Computed values

Crystal; Space group; Case; Functional; Result
hexagonal LiCuGa2O4; P-6m2; -; MACE-MPA-0 (machine-learned potential); ΔH_f -1.70 eV per atom
cubic Cs2LiBiBr6; Fm-3m; -; PET-MAD-S 1.6+D3(BJ) (machine-learned potential); volume per atom 34.0 Å³ per atom
monoclinic RbMgAuSe2; P2/c; on the lattice of KMgAuSe2; DD-RSH-CAM; calculated band-gap energy 3.83 eV
orthorhombic InAlBP3; Pmn2_1; -; TASK; calculated smallest direct gap 1.166 eV
monoclinic SnPt3O8; C2/m; -; LDA; ΔH_f -1.13 eV per atom
SbSI; C2/m; -; rVV10; lowest zone-center optical phonon frequency (negative if imaginary) 29.82 cm^-1
Ta3Mo5; Im-3m; -; r2SCAN; volume per atom 16.4 Å³ per atom
rhombohedral YNb3Al8; R3m; -; r2SCAN; average DOS within approximately ±0.4 eV of the Fermi level 0.435 states/eV per atom